Calculations on a cubic NbRh$_3$ (100)/cubic BaTe (100) stack with r2SCAN+rVV10 (remark: this method failed a lab check: work of separation) yield an interfacial work of separation of 1.58 J m⁻².